DFT results

formula & symmetry & system & method & remark & result & experimental value \\
\hline
Co$_2$NiGe$_3$ & No. 12 & - & DFT-PBEsol & - & E$_f$ -0.1 eV per atom & - \\
CoNi3Si8 & Cmmm & - & SOGGA & - & average volume per atom 13 A^3/atom & - \\
hafnium monosulfide (HfS) & No. 109 & (001)-plane biaxial strain: -3% & r2SCAN+SOC & - & total energy per atom referenced to zero strain 33.46 meV/atom; mean in-plane stress σ$_∥$ (positive = tensile) -10.86 GPa & - \\
MgCd2ZnO4 & R3m & +1.8% shear strain between [0001] and [11-20] & DFT-r2SCAN & - & lowest q = 0 optical phonon frequency ν$_{opt}$ (minus sign if imaginary) 26.04 1/cm & - \\
VTlF$_3$ & No. 221 & - & DFT-r2SCAN & doubtful: two programs disagree under PBEsol & maximum zone-centre phonon frequency ω$_{max}$ of the modelled cell 500.3 1/cm & - \\
pseudobrookite-type Sc$_2$TiO$_5$ & - & - & DFT-PBEsol & - & static dielectric constant ε$_0$ 22 & - \\
ScHfRh2 & Fm-3m & - & rev-vdW-DF2 & - & electronic DOS in a window of about ±0.2 eV centered on the Fermi energy 0.770 states/eV per atom; average band velocity magnitude at E$_F$ 4.651 10⁵ m/s & - \\
Zn3TeS2 & I212121 & - & DFT-r2SCAN & - & E$_f$ -0.6 eV per atom & - \\
HfSnS$_4$ & No. 82 & - & DFT-HSE06 & - & computed minimum direct band gap 2.702 eV & - \\
In3AlP4 & Pmm2 & - & PET-OMAD-S (machine-learned potential) & - & average volume per atom 24 A^3/atom & - \\
AgAuBr$_2$Cl$_2$ & No. 2 & - & rVV10 & - & lowest q = 0 optical phonon frequency ν$_{opt}$ (minus sign if imaginary) 26.57 1/cm & - \\
Ba$_3$Cr$_2$S$_6$ & No. 139 & - & optPBE-vdW & - & E$_f$ -1.6 eV per atom & - \\
Sb$_4$Se$_4$Br$_3$Cl & No. 8 & - & r2SCAN+D3(BJ) & - & E$_f$ -0.6 eV per atom & - \\
In2Al5P3Sb4 & R3m & - & DFT-PBEsol & - & lowest q = 0 optical phonon frequency ν$_{opt}$ (minus sign if imaginary) 24.71 1/cm & - \\
wurtzite H$_4$NF & - & pressure: 3 GPa & MS1 & - & computed minimum direct band gap 6.979 eV & - \\
TaRhZn$_2$ & No. 99 & - & r2SCAN+SOC & - & average volume per atom 15 A^3/atom & - \\
Au2N2C2SO & Pm & - & rVV10 & - & computed minimum direct band gap 1.761 eV & - \\
AgNaSn$_2$Br$_6$ & No. 146 & - & SCAN+rVV10 & - & computed band-gap energy 2.9 eV & - \\
strontium carbide (SrC$_2$) & No. 12 & - & DD-r2SCANH & - & computed band-gap energy 4.7 eV & - \\
LuFe$_2$Si$_2$ & No. 139 & - & BLYP & - & average volume per atom 15 A^3/atom & - \\
Rb2Cu2SeTe & P-6m2 & - & DFT-HSE06 & - & computed minimum direct band gap 0.776 eV & - \\
V$_2$Al$_2$Zn & No. 2 & - & WC & - & electronic DOS in a window of about ±0.4 eV centered on the Fermi energy 0.723 states/eV per atom & - \\
zinc-blende magnesium sulfide & - & - & DFT-HSE06 & - & computed band-gap energy 4.6 eV & - \\
BaSrPdAg & Amm2 & -2% biaxial strain in the (001) plane & DFT-r2SCAN & - & electronic DOS in a window of about ±0.2 eV centered on the Fermi energy 0.475 states/eV per atom; average band velocity magnitude at E$_F$ 5.372 10⁵ m/s; total energy per atom referenced to zero strain 4.301 meV/atom; mean in-plane stress σ$_∥$ (positive = tensile) -1.110 GPa & - \\
TaCrN & P4/nmm & on the lattice of ZrCrN & PET-OMat-S (machine-learned potential) & - & lowest q = 0 optical phonon frequency ν$_{opt}$ (minus sign if imaginary) 86.22 1/cm & - \\
HfRhAu$_2$ & No. 123 & - & BEEF-vdW & - & lowest q = 0 optical phonon frequency ν$_{opt}$ (minus sign if imaginary) 68.20 1/cm & - \\
SrAgZnSi2 & I-4m2 & - & SevenNet-l3i5 (machine-learned potential) & - & average volume per atom 20 A^3/atom & - \\
Pd$_7$In & No. 139 & uniaxially strained by +3% along [100] & DFT-r2SCAN & - & computed band-gap energy 0.0 eV & - \\
LiNbO3-type magnesium titanate & - & - & DFT-r2SCAN & - & lattice parameter a 5.069 angstrom; unit-cell edge length c 13.74 angstrom; ρ 3.916 g/cm^3; mean distance to the closest neighbouring atom 1.888 angstrom; shortest O–neighbor distance in the first coordination shell 1.849 angstrom; longest O–neighbour distance in the first coordination sphere 2.141 angstrom & a = 5.077, c = 13.716 Å (LiNbO3-type, quenched from 21 GPa and 1600 °C, measured at ambient pressure, powder X-ray diffraction); MgTiO3 (geikielite, rhombohedral, R-3): density = 3.896 g/cm³ (X-ray) \\
Mg$_2$ScZrAu$_2$Cu$_2$ & No. 115 & - & PET-OMat-S (machine-learned potential) & - & lowest q = 0 optical phonon frequency ν$_{opt}$ (minus sign if imaginary) 34.08 1/cm & - \\
HfNb3C4 & Pm-3m & - & DFT-r2SCAN & - & E$_f$ -0.8 eV per atom & - \\
MgYCu$_2$ & No. 123 & - & DFT-r2SCAN & - & bulk resistivity × MFP, basal plane 10.94 10⁻¹⁶ Ω m²; c-axis resistivity scaling figure of merit (ρ$_{0λ}$) 9.200 10⁻¹⁶ Ω m² & - \\